DFT results

crystal  system  functional  remark  result
amorphous HfO2 on monolayer WSe2  Hf atom (bonded to 6 O at 1.99 to 2.21 Å and 1 Cl at 2.64 Å; bonded to the added Cl; 2.3 Å into the amorphous HfO2 from the interface) at an O dangling bond (backed by two Hf) with Cl in place of the O (charge 0; 0.9 Å into the amorphous HfO2 from the interface) in a stack  HSE06 ΔSCF on HSE06+D3(BJ) geometries  atoms' shifts narrowly missed their lab check; one small model of the interface; the frozen core made Hf's shifts 21% too large in test molecules  core-level Hf 4f binding-energy shift (relative to the same atom without the defect) -0.16 eV
HfO2/SiO2 on Si(001)  Hf atom (bonded to 6 O at 1.98 to 2.44 Å; 2.5 Å from the defect's centre; 1.3 Å into the amorphous HfO2 from the SiO2/HfO2 interface nearest the channel's upper face) at an O vacancy (charge 0; 0.1 Å into the amorphous HfO2 from the SiO2/HfO2 interface nearest the channel's upper face) in a stack  PBEsol ΔSCF on HSE06 geometries  atoms' shifts narrowly missed their lab check; one small model of the interface; includes a wider rearrangement of the stack; atoms move off their sites; without the defect, a final state kept from drawing electrons into an empty level; a final state kept from drawing electrons into an empty level; the frozen core made Hf's shifts 21% too large in test molecules  core-level Hf 4f binding-energy shift (relative to the same atom without the defect) 0.28 eV; initial-state part of the Hf 4f shift (relative to the same atom without the defect) 0.37 eV; final-state (screening) part of the Hf 4f shift (relative to the same atom without the defect) -0.09 eV
a-HfO2/ML-MoS2  Hf atom (bonded to 5 O at 1.95 to 2.24 Å and 1 F at 2.18 Å; bonded to the added F; 2.3 Å into the amorphous HfO2 from the interface) at an O vacancy with added F (charge +1; 1.0 Å into the amorphous HfO2 from the interface) in a stack  r2SCAN ΔSCF on HSE06+D3(BJ) geometries  atoms' shifts narrowly missed their lab check; one small model of the interface; the frozen core made Hf's shifts 21% too large in test molecules  core-level Hf 4f binding-energy shift (relative to the mean line inside the amorphous HfO2 without the defect) -0.19 eV
monoclinic hafnium oxide  S on the O site paired with Si on the Hf site, charge 0, on the O site with 4 Hf at 2.14 to 2.25 Å, atom: Hf with 6 O at 2.02 to 2.24 Å and 1 S at 2.50 Å, 2.5 Å from the defect  r2SCAN ΔSCF  such values missed their lab check, which had only other elements; the frozen core may make Hf's shifts 10 to 20% too large  core-level Hf 4f binding-energy shift (relative to the perfect crystal) -0.41 eV; initial-state part of the Hf 4f shift (relative to the perfect crystal) -0.30 eV; final-state (screening) part of the Hf 4f shift (relative to the perfect crystal) -0.11 eV
amorphous HfO2 on an amorphous Al2O3 substrate  Hf atom (bonded to 5 O at 2.03 to 2.76 Å; 1.8 Å from the defect's centre; 0.5 Å into the amorphous HfO2 from the interface) at an O vacancy (charge -2; 0.5 Å into the amorphous HfO2 from the interface) in a stack  HSE06 ΔSCF  atoms' shifts narrowly missed their lab check; one small model of the interface; includes a wider rearrangement of the stack; the frozen core made Hf's shifts 21% too large in test molecules  core-level Hf 4f binding-energy shift (relative to the mean line inside the amorphous HfO2 without the defect) -1.09 eV
monoclinic HfO2(001)/amorphous SiO2 stack  Hf atom (bonded to 5 O at 1.95 to 2.12 Å; 2.1 Å from the defect's centre; 1.7 Å into the monoclinic HfO2 from the interface) at an O vacancy (charge +2; 0.8 Å into the monoclinic HfO2 from the interface) in a stack  HSE06 ΔSCF  atoms' shifts narrowly missed their lab check; one small model of the interface; the frozen core made Hf's shifts 21% too large in test molecules; not converged with the cell's size  core-level Hf 4f binding-energy shift (relative to the same atom without the defect) 1.55 eV
A-lanthanum oxide  F on the O site paired with Hf on the La site, charge +2, on the O site with 6 La at 2.73 Å, atom: Hf with 6 O at 2.04 to 2.20 Å, part of the defect  HSE06 ΔSCF on r2SCAN geometries  such values missed their lab check, which had only other elements; the frozen core may make Hf's shifts 10 to 20% too large  core-level Hf 4f binding-energy shift (relative to Hf on La's site at charge +1) 0.15 eV
TiN(001)/amorphous HfO2/TiN(001)  Hf atom (bonded to 6 O at 2.01 to 2.78 Å, 1 F at 2.14 Å and 1 N at 2.73 Å; bonded to the added F; 2.8 Å into the amorphous HfO2 from the electrode's outer plane) at F on O's site (2.0 Å into the amorphous HfO2 from the electrode's outer plane) in a stack  LAK ΔSCF on r2SCAN geometries  atoms' shifts narrowly missed their lab check; one small model of the interface; the stack has a lower, rebuilt form; without the defect, a final state screened by an electron from the metal, up to 1 eV under the poorly screened one; a final state screened by an electron from the metal, up to 1 eV under the poorly screened one; the frozen core made Hf's shifts 21% too large in test molecules  core-level Hf 4f binding-energy shift (relative to the same atom without the defect) 0.23 eV
amorphous Hf0.5Zr0.5O2 on an amorphous SiO2 substrate  Hf atom (bonded to 1 H at 1.80 Å and 5 O at 2.04 to 2.27 Å; bonded to the added H; 1.0 Å into the amorphous Hf0.5Zr0.5O2 from the interface) at interstitial H (charge -1; 0.5 Å into the amorphous SiO2 from the interface) in a stack  PBEsol ΔSCF on HSE06 geometries  atoms' shifts narrowly missed their lab check; one small model of the interface; includes a wider rearrangement of the stack; the frozen core made Hf's shifts 21% too large in test molecules  core-level Hf 4f binding-energy shift (relative to the same atom without the defect) -0.27 eV; initial-state part of the Hf 4f shift (relative to the same atom without the defect) -0.22 eV; final-state (screening) part of the Hf 4f shift (relative to the same atom without the defect) -0.05 eV
amorphous HfO2 on amorphous InGaZnO4  Hf atom (bonded to 6 O at 2.02 to 2.35 Å; bonded to the added O; 0.5 Å into the amorphous HfO2 from the interface) at interstitial O (charge 0; 0.5 Å into the amorphous HfO2 from the interface) in a stack  HSE06 ΔSCF  atoms' shifts narrowly missed their lab check; one small model of the interface; the frozen core made Hf's shifts 21% too large in test molecules  core-level Hf 4f binding-energy shift (relative to the mean line inside the amorphous HfO2 without the defect) 0.49 eV
metal-insulator-metal stack (monoclinic HfO2(010), Mo(110) electrodes, O excess of 5.6 atoms/nm²)  Hf atom (bonded to 6 O at 2.02 to 2.21 Å and 1 H at 2.15 Å; bonded to the added H; 3.2 Å into the monoclinic HfO2(010) from the electrode's outer plane) at H on O's site (1.8 Å into the monoclinic HfO2(010) from the electrode's outer plane) in a stack  PBEsol ΔSCF on r2SCAN geometries  atoms' shifts narrowly missed their lab check; one small model of the interface; a final state screened by an electron from the metal, up to 1 eV under the poorly screened one; the frozen core made Hf's shifts 21% too large in test molecules  core-level Hf 4f binding-energy shift (relative to the same atom without the defect) 0.09 eV; initial-state part of the Hf 4f shift (relative to the same atom without the defect) 0.34 eV; final-state (screening) part of the Hf 4f shift (relative to the same atom without the defect) -0.25 eV